At the DFT-r2SCAN level, ordered Zr1.5Ti0.5Sb in Immm shows a mean spins with what they induce (Ti) of 0.83 μB.
According to DFT-r2SCAN, TiMnPtGa in F-43m has a mean spins with what they induce (Mn) of 3.29 μB.